Simulation summary

| Crystal | Space group | System | Method | Remark | Result |
|---|---|---|---|---|---|
| (0 1 0) Cs₄IrO₄ surface | C2/m | thickness t = 13.3 Å | GGA-PBEsol | - | E_vac − E_VBM 2.73 eV |
| V8Mo | I4/mmm | (100) surface, 4.5 Å film | r²SCAN | - | E_vac − EF 3.77 eV |
| (1 1 1) Mn₃Pt surface | Pm3̄m | thickness t = 6.2 Å | HSE06 | doubtful: it includes the strain energy of another functional's geometry | surface energy σ 0.90 J/m² |
| (1 1 0) La₂YNi surface | P4mm | thickness t = 9.8 Å | r²SCAN | - | E_vac − EF 2.79 eV |
| Pb3Sn2S2Se3 | R3m | - | LDA | doubtful: it includes the strain energy of another functional's geometry | heat of formation -0.47 eV per atom |
| Nb₃S₄ | P6₃/m | O replacing S (6-fold site), 1/16 substitution | GGA-PBEsol | - | substitutional energy -0.50 eV |
| (101̄1) Ta₆Co₇ surface | R3̄m | thickness t = 4.1 Å | r²SCAN | - | average nearest-neighbor distance 2.391 Å; slab thickness d between the centres of the outermost atoms 3.369 Å; smallest interatomic separation 2.311 Å |
| (1 0 0) Ag₂TeI₄ surface | I4/m | thickness t = 12.0 Å | HSE06 | - | computed minimum direct band gap 1.939 eV |
| Ag2Zn2TeO6 | C2/m | - | GGA-PBEsol | - | threshold energy for strong absorption (10 per micrometer) 3.267 eV; reflectance R at λ = 589 nm 16.02 %; n at 589 nm 2.333; optical constant k at λ = 589 nm 0.062; n at 193 nm 1.887; optical constant k at λ = 193 nm 0.990 |
| M'-yttrium tantalate | P2/c | Na replacing Ta, 12.5% Na substitution | HSE06 | - | lattice constant a 5.182 Å; b-axis length 5.427 Å; cell length c 5.343 Å; ⟨d⟩ from the doped site to its 6 NNs 2.257 Å; volume change per atom 1.533 % |
| (101̄0) TaWN surface | P31m | thickness t = 4.5 Å | r2SCAN+D3(BJ)-ATM | - | E_vac − EF 3.94 eV |
| Cu₄Zn₂SiGeS₈ | C2 | - | PET-OMAD-S (machine-learned potential) | - | compression modulus 85 GPa |
| RbLiTeCl6 | P312 | (11-20) surface, 6.6 Å film | optB88-vdW | - | computed minimum direct band gap 1.385 eV |
| Ba2SeTe | P4/mmm | (110) surface, 6.8 Å film | HSE06 | - | E_vac − E_VBM 4.84 eV |
| Sr₆AgPt | R3̄ | - | r²SCAN | - | density of states within about 0.4 eV of the Fermi energy 0.749 states/eV per atom; formation energy referenced to the R3̄c phases of Sr₃Pt and Sr₃Ag -11.16 meV atom⁻¹ |
| (1 0 0) Sc₂MnGe₂ surface | P4/mbm | thickness t = 9.8 Å | r²SCAN | not the ground state | E_vac − EF 3.33 eV |